Calculated properties

Q: What does r2SCAN give for Li$_{10}$Mg$_{3}$Zn$_{7}$N$_{10}$ [C222, #21]?
A: The formation energy is -0.50 eV per atom.

Q: What does r2SCAN give for Zr$_{2}$Ta$_{2}$C$_{3}$ [R$\bar{3}$m, #166]?
A: The density is 10.28 g/cm³, the energy above competing phases is 6 meV/atom, the cohesive energy is 8.03 eV/atom and the states at Fermi level is 0.23 per eV per atom.

Task: estimate the r2SCAN+rVV10 result for PtSeO$_{3}$ [C2/m, #12].
Answer: bulk modulus 50 GPa

Q: What does PBEsol give for Zr$_{3}$Ge$_{2}$C$_{2}$ [R$\bar{3}$m, #166]?
A: The volume is 15.9 Å³ per atom.

Q: What does r2SCAN give for Y$_{6}$Ge$_{5}$Te [Cmcm, #63]?
A: The bulk modulus is 75 GPa.

Q: What does r2SCAN give for Ba$_{5}$Bi$_{2}$O$_{9}$Cl$_{2}$ [P6$_{3}$/mmc, #194]?
A: The density is 5.41 g/cm³, the energy above competing phases is 10 meV/atom and the cohesive energy is 4.66 eV/atom.

Q: What does r2SCAN+D4 give for TaSeS$_{2}$ [P2$_{1}$/m, #11]?
A: The net magnetic moment is 0.00 μB per atom.

Task: estimate the r2SCAN result for Ac$_{2}$CuGa$_{3}$ [P6/mmm, #191].
Answer: density 7.89 g/cm³, energy above competing phases 32 meV/atom, cohesive energy 3.82 eV/atom and states at Fermi level 0.94 per eV per atom

Q: What does r2SCAN+U give for LiMnO$_{2}$ [P2$_{1}$/c, #14]?
A: The bulk modulus is 122 GPa.

Task: estimate the r2SCAN result for Cu2InGa5As4S4 [P-4m2].
Answer: net magnetic moment 0.00 μB per atom

Task: estimate the r2SCAN result for WTc$_{2}$Ge [Fm$\bar{3}$m, #225].
Answer: shear modulus 105 GPa and Young's modulus 282 GPa

Q: What does a fit to the RPA's screening (on r2SCAN's bands) give for OsSbS [Fdd2, #43]?
A: The inverse range of the screening is 1.39 Å⁻¹.